At the r2SCAN+rVV10 level, the band of the Si-O stretch of O bonded to Hf and Si (mixed with the Hf-O stretch of O bonded to Hf and Si; one mode per cell) at the reacting site after the step O-HfCl3* + H → O-HfCl2* + HCl (earlier: HfCl4 binds at O-H and loses Cl as HCl) on (101)-oriented alpha-cristobalite SiO₂ with 4.9 Q3 Si-OH surface sites per nm² (cell covering 1.6 square nanometres) (remark: not checked against measurements; the product may have lower forms) shows a surface-normal component of the infrared intensity per cell of 240 km/mol.